Computed values

| Formula | Symmetry | System | Theory | Result |
|---|---|---|---|---|
| beta-hafnium molybdate | - | Ru_i | the study of a defect (r2SCAN, against HSE06's band edges) | defect formation energy for a midgap Fermi level, minimized over the allowed atomic chemical potentials 0.35 eV; interstitial incorporation energy of ruthenium from its elemental phase, with the Fermi level at the centre of the band gap -0.18 eV |
| platinum gallium aluminum germanide (Pt8GaAlGe6) | Pm | - | r²SCAN | bulk modulus B0 163 GPa |
| Nd4C3O4 | P-1 | - | r²SCAN | average volume per atom 16.5 A^3/atom |
| BiSc3(BO3)4 | R3 | - | DD-r2SCANH with spin-orbit coupling | DD-r2SCANH minimum direct gap minus fundamental gap 0.02 eV |